First-principles data

r2SCAN gives Cd5HgS4Te2 (space group P1, #1) a lowest zone-center optical phonon frequency (negative if imaginary) of 30.01 cm^-1. HSE06 gives GeIn2MgN4 (space group I-42m, #121) (-0.5% biaxial strain parallel to (100)) a lowest zone-center optical phonon frequency (negative if imaginary) of 146.3 cm^-1. PBEsol gives MgLaNiSi2 (space group I-4m2) a lowest zone-center optical phonon frequency (negative if imaginary) of 131.4 cm^-1, a ρ_ab (phonon-limited, 300 K) of 14.98 μΩ-cm, a phonon-induced electrical resistivity in the c direction at 300 K of 23.38 μΩ-cm, a dimensionless electron–phonon coupling λ_el-ph of 0.194 and an electron mean free path at 300 K of 13.28 nm. HSE06 predicts that AgF6MgNa (space group P312, #149) (remark: doubtful: the cells may be in different spin or electronic states, so their differences needn't come from the stated change) has a lowest zone-center optical phonon frequency (negative if imaginary) of -2346 cm^-1. PBEsol predicts that B2GaP3 (space group P3m1, #156) has a lowest zone-center optical phonon frequency (negative if imaginary) of 103.2 cm^-1. Tersoff (force field) predicts that Ge3Si5 (space group R3m) (+1.6% uniaxial strain along [0001], other dimensions held) has a lowest zone-center optical phonon frequency (negative if imaginary) of 79.97 cm^-1. r2SCAN predicts that Ag2IrPd5 (space group P2/m, #10) has a lowest zone-center optical phonon frequency (negative if imaginary) of 61.72 cm^-1. r2SCAN gives Br4CaCl2Li2Mg (space group P1, #1) a lowest zone-center optical phonon frequency (negative if imaginary) of 59.20 cm^-1, a one-third of the trace of the high-frequency dielectric tensor of 3.040 and a long-wavelength index of refraction (isotropic average) of 1.744. r2SCAN predicts that Au2CuInNi (space group P3m1, #156) has a lowest zone-center optical phonon frequency (negative if imaginary) of 67.48 cm^-1. PBEsol predicts that Ga3In3P4Sb2 (space group P3m1, #156) has a lowest zone-center optical phonon frequency (negative if imaginary) of 25.54 cm^-1. PET-OMat-S (machine-learned potential) predicts that Fe2GaNi inverse Heusler alloy (keeping the Fe2NiSi lattice) has a lowest zone-center optical phonon frequency (negative if imaginary) of 231.6 cm^-1. PBEsol gives HgTe3Zn2 (space group C2221, #20) a lowest zone-center optical phonon frequency (negative if imaginary) of 25.61 cm^-1, a lattice thermal conductivity at 300 K, averaged over x, y and z of 2.476 W/m·K and a directionally averaged lattice thermal conductivity at 300 K without isotope scattering of 2.497 W/m·K. MACE-MPA-0 (machine-learned potential) predicts that Au2Al2SeS3 (space group C2) (on the lattice of Ag2Al2SeS3) has a lowest zone-center optical phonon frequency (negative if imaginary) of 34.25 cm^-1. HSE03 predicts that Ga2Ni2Sn (space group P-3m1, #164) has a lowest zone-center optical phonon frequency (negative if imaginary) of 94.15 cm^-1. LDA predicts that BrCsHI (space group Pm, #6) has a lowest zone-center optical phonon frequency (negative if imaginary) of 27.65 cm^-1, a one-third of the trace of the high-frequency dielectric tensor of 3.226 and a long-wavelength index of refraction (isotropic average) of 1.796. PBEsol gives GeHfO8Sn2 (space group Pmmm, #47) a lowest zone-center optical phonon frequency (negative if imaginary) of 70.94 cm^-1.